Simulation summary

DFT (r2SCAN) predicts that Tm3Ga2Ge3 [#63] has an E_form of -0.76 eV atom⁻¹. r2SCAN+rVV10 predicts that YGeBi [#63] has a mean atomic volume of 25.3 Å3/atom. DFT (r2SCAN) gives chalcopyrite CuGaSe2 [#122] a volumetric mass density of 5.53 g cm⁻³, an E_hull (compound itself excluded from the hull) of -42 meV/atom and a cohesive energy E_c of 3.52 eV atom⁻¹. Experimentally, CuGaSe2 (I-42d) has a density of 5.56 g/cm³ (chalcopyrite) and a cohesive energy of 3.456 eV per atom (mass spectrometry). DFT (r2SCAN) gives Ni2Cr2S5 [C2/m] an average electron effective mass of 2.22 m0. DFT (r2SCAN) gives PtZnSi [Pnma] an E_form of -0.44 eV atom⁻¹. DFT (r2SCAN) predicts that SrBi2O(BO3)2 [P63] has a mean atomic volume of 13.6 Å3/atom. r2SCAN, of the electrons alone, at long wavelengths gives LiCuZrS3 [Cm] a birefringence of 0.189 and an index of refraction (n) of 2.985. hybrid DFT (HSE06) predicts that YBi2O4I [#123] has a theoretical energy band gap of 2.17 eV. DFT (LDA) gives MgTiO(PO4)F [P212121] (compare: mixture) a LDA-calculated energy gap of 3.04 eV. DFT (r2SCAN) gives Sr2PdH6 [#225] (without spin polarization) a volumetric mass density of 4.34 g cm⁻³, a cohesive energy E_c of 2.88 eV atom⁻¹ and a total DOS at the Fermi energy of 0.303 per eV per atom. DFT (r2SCAN) gives TaNbC2 [P63/mmc] a magnetization M of 0.00 μB per atom. DFT (PBE) gives Li2InSn [#216] a theoretical energy band gap of 0.00 eV. r2SCAN+rVV10 predicts that KNiC2 [#123] has an E_form of 0.46 eV atom⁻¹. hybrid DFT (HSE06) predicts that HB4O5F3 [#1] has a theoretical E_g^dir of 9.66 eV. r2SCAN+rVV10 gives PbS3 [#113] (remark: without LO-TO splitting) a maximum zone-center phonon frequency (no LO-TO splitting) of 450 cm-1. hybrid DFT (HSE06) gives SrSn2GeSe4 [Cmmm] a theoretical energy band gap of 0.00 eV. time-dependent LDA gives KHCl2 [#140] a TDDFT principal electron energy-loss peak position of 23.5 eV. DFT (r2SCAN) gives TiNb2Re [#216] a Fermi velocity (RMS average) of 5.36 10⁵ m/s. DFT (r2SCAN) predicts that ThIr2Si2 [I4/mmm] has a ρ_ph(300 K) along the best-conducting direction (r2SCAN) of 11.52 μΩ cm, a resistivity anisotropy ρ_max/ρ_min (r2SCAN) of 2.54, a phonon contribution to the resistivity at 77 K (Ziman formula, r2SCAN meta-GGA) of 2.81 μΩ cm, a phonon-limited temperature coefficient of resistivity α (300 K) of 0.38 % per K, an electron transport lifetime τ_tr at 300 K (Drude model, r2SCAN) of 16.7 fs and an unscreened plasma frequency ω_p from the r²SCAN functional of 3.89 eV. DFT (r2SCAN) gives CuTe2 [#205] a magnetization M of 0.00 μB per atom. r2SCAN+rVV10 gives Rb2AgAsCl6 [Fm-3m] an electron density-of-states effective mass of 0.89 m0, a minimum directional electron effective mass of 0.36 m0, a largest principal value of the conduction-band effective mass tensor of 0.36 m0, an interband spacing to the next-higher band at the electron band edge of 2.34 eV, a hole density-of-states effective mass of 1.04 m0 and a m_h* along the lightest direction of 0.39 m0. r2SCAN with independent particles and HSE06's gap gives Sr4SnTe5 [#44] (gap: HSE06, wavelength: 589, thickness: 500) a spread in the absorption edge across light polarizations of 1.40 eV, an abs. coeff. (589 nm) of 13.41 per μm, a maximum theoretical power conversion efficiency (PCE) of a solar absorber layer 500 nm thick of 32.9 % and a high-frequency dielectric constant ε_∞ in the independent-particle approximation of 7.71. DFT (r2SCAN) predicts that YNi2 [#139] has a magnetization M of 0.00 μB per atom. r2SCAN+rVV10 gives CuGaTe2 [#112] a magnetization M of 0.00 μB per atom. DFT (PBE) predicts that LuYIr2 [#225] has a mean atomic volume of 19.6 Å3/atom. DFT (r2SCAN) predicts that KCeNi2As2 [#164] has a magnetization M of 0.00 μB per atom. hybrid DFT (HSE06) predicts that NaCuThTeS2 [Cmcm] has a theoretical E_g^dir of 1.98 eV. r2SCAN, of the electrons alone, at long wavelengths gives Li2HfCl6 [#12] a birefringence of 0.087 and an index of refraction (n) of 1.749. optB86b-vdW gives IrSbTe [P213] a magnetization M of 0.00 μB per atom. rev-vdW-DF2 predicts that TlCdBrF2 [#99] has a magnetization M of 0.00 μB per atom. DFT (r2SCAN) predicts that LiMnSe2 [#187] has a Fermi velocity (RMS average) of 5.01 10⁵ m/s and a majority-minus-minority spin difference in the squared Drude plasma frequency Δ(ω_p²) of 8.0 eV². r2SCAN, of the electrons alone gives RbCu2VS4 [#40] a birefringence of 0.305 and an index of refraction (n) of 2.379.